r²SCAN+rVV10 gives the polar o-phase of ZrO$_2$ (Pca2₁) (-3% biaxially strained (001) film, homogeneous polarization reversal, O ions traversing the metal planes, Pbcm path) (remark: not checked against measurements) an energy barrier to polarisation reversal, ΔE$_b$ of 113.5 meV per formula unit and a spontaneous polarization P$_s$ (half the switched charge along c) of 63.4 μC/cm2.